When Li2IrSi3 (P6_3/mmc) is calculated with r2SCAN, the near-Fermi-level density of states (DOS, window half-width ≈ 0.4 eV) is 0.274 states/eV per atom.